6-atom antimony cluster on an unsupported MoS2 monolayer with one out of 16 upper-layer S atoms missing (most stable structure located, not reacted with the substrate) was studied in rev-vdW-DF2 (remark: the same calculation in r2SCAN+rVV10 missed its lab check), where its per-atom atomisation energy of the adsorbed cluster into gas-phase atoms, leaving the clean slab equals 2.80 eV.
Within rev-vdW-DF2, a 2-atom Bi cluster on Si(111), with one H on each top Si atom (lowest form found, unreacted with the surface) (remark: the same calculation in r2SCAN+rVV10 missed its lab check) is found to have a per-atom atomisation energy of the adsorbed cluster into gas-phase atoms, leaving the clean slab of 1.61 eV.